DFT results

a free-standing (-111) film of 5 cation layers cut from monoclinic (P21/c) HfO2 (in-plane lattice relaxed, with areas as cut, bare) was studied in r2SCAN+rVV10 (remark: this method missed its lab check), where its change from the bulk in the spacing between cation layers 1 and 2 (counted from the surface, mean of both faces) equals 1.0 % and its change from the bulk in the spacing between cation layers 2 and 3 (counted from the surface, mean of both faces) equals 0.8 %. Within r2SCAN+rVV10, a free-standing (100) slab of polar orthorhombic (Pca21) Hf0.5Zr0.5O2 with 3 cation layers (polar c axis, alternating Hf/Zr layers, bare surfaces named for the polarization before relaxation) (remark: this method missed its lab check; the film left that phase as it relaxed, and what it became depends on the search) is found to have a change from the bulk in the spacing between cation layers 1 and 2 (counted from the polarization's positive face) of 2.4 % and a change from the bulk in the spacing between cation layers 2 and 3 (counted from the polarization's positive face) of 2.9 %. Within r2SCAN+rVV10, a free-standing (101) film of 8 cation layers cut from polar orthorhombic (Pca21) ZrO2 (polar axis c, with 1 × (O replaced by N on the positive face and O replaced by F on the negative face) per 37 Å² cell) (remark: not checked against measurements) is found to have a change from the bulk in the spacing between cation layers 1 and 2 (counted from the polarization's positive face) of -27.2 %, a change from the bulk in the spacing between cation layers 2 and 3 (counted from the polarization's positive face) of 9.2 %, a change from the bulk in the spacing between cation layers 3 and 4 (counted from the polarization's positive face) of -2.4 %, a change from the bulk in the spacing between cation layers 4 and 5 (counted from the polarization's positive face) of 1.6 %, a change from the bulk in the spacing between cation layers 5 and 6 (counted from the polarization's positive face) of -1.8 % and a change from the bulk in the spacing between cation layers 6 and 7 (counted from the polarization's positive face) of 5.9 %.